Simulation summary

Task: estimate the r2SCAN+rVV10 result for the reaction Sn* + 4 F* + 4 SiBr4(g) → Sn vacancy + SnBr4(g) + 4 SiFBr3(g) at a top Sn atom (originally bonded to 5 O and 1 F) on surface-fluorinated rutile-type SnO2(110) with an areal F density of 9.3 nm⁻² (1.29 nm² cell) (remark: this method missed its lab check on which materials etch; sensitive to the slab's thickness).
Answer: overall reaction energy, normalised to the number of atoms removed 1.60 eV

Q: What does r2SCAN+rVV10 give for the reaction Al* + 3 F* + 3 iPrOH(g) → Al vacancy + Al(OiPr)3(g) + 3 HF(g) at a top Al atom (originally bonded to 3 F and 3 O) on F-terminated α-Al2O3(0001) (10.2 F/nm²) (in a rebuilt form of the surface, 1.37 nm² cell) (remark: this method missed its lab check on which materials etch; the surface has many rebuilt forms, and lower ones may exist)?
A: The overall reaction energy, normalised to the number of atoms removed is 6.29 eV.

Q: What does HSE06-D3(BJ)//r2SCAN+rVV10 give for the reaction Al* + 3 F* + 2 C2H6(g) → Al vacancy + AlF(C2H5)2(g) + 2 HF(g) at a top Al atom (originally bonded to 5 F) on α-phase AlF3(11-20) (1.39 nm² cell) (remark: r2SCAN+rVV10 missed its lab check on which materials etch)?
A: The overall reaction energy, normalised to the number of atoms removed is 7.65 eV.

Task: estimate the HSE06-D3(BJ)//r2SCAN+rVV10 result for the reaction Hf* + 4 F* + 2 SiCl4(g) → Hf vacancy + HfF2Cl2(g) + 2 SiFCl3(g) at a top Hf atom (originally bonded to 6 F; already out on the surface, 6.3 Å from its lattice site) on fluorinated monoclinic HfO2(-111), with 18.3 F per nm² (in a rebuilt form of the surface, 1.31 nm² cell) (remark: r2SCAN+rVV10 missed its lab check on which materials etch; the surface has many rebuilt forms, and lower ones may exist; the surface is metastable, as it has a lower form).
Answer: overall reaction energy, normalised to the number of atoms removed 1.84 eV